Simulation summary

PBEsol+DMFT run on Tl4Cr2F2I3Cl3 in C2, #5 finished: largest lasting moment of a d shell in the paramagnet = 3.946 μB, largest instantaneous moment of a d shell = 3.987 μB
HSE06 run on YScO3 in Pnma, La substituting for Sc, 1 in 8 finished: calculated widest gap near the Fermi level = 5.887 eV, calculated gap between filled and empty levels = 5.887 eV; vs experimental value: YScO3 (amorphous): band gap = 6.0 eV (film)
r2SCAN+rVV10 run on antiperovskite tetramanganese nitride, Ag-for-Mn substitution (Ag_Mn) (12-fold site), 1 in 32 finished: density of states within about 0.4 eV of the Fermi level = 0.727 states/eV per atom, spin polarisation near the Fermi level = -45.33 %, net spin moment of the cell = 108 μB, largest spin moment on one atom = 4.017 μB
PBEsol run on CoTi2Ge2 in P4/mbm, #127, (100) facet, 6.1 Å film finished: density of states within about 0.2 eV of the Fermi level = 1.091 states/eV per atom
mBEEF run on Pt5Ni4 in C2/m, #12, (100) facet, 8.0 Å film finished: net moment = 0.60 μB/atom
r2SCAN+SOC run on Sc5Bi4Te in I4/m, #87, (110) facet, 13.2 Å film finished: density of states within about 0.2 eV of the Fermi level = 0.325 states/eV per atom
HSE06 run on BaMgAg in Pnma, #62 (remark: doubtful: it includes the strain energy of another functional's geometry) finished: energy of formation = -0.20 eV/atom
r2SCAN run on CsNiC2N2Br in I4/mmm, #139 finished: shear modulus (Hill average) = 15.29 GPa, Young's modulus (Hill average) = 40.06 GPa, elastic constant C11 = 101.6 GPa, elastic constant C12 = 64.45 GPa, elastic constant C13 = 8.57 GPa, elastic constant C33 = 31.23 GPa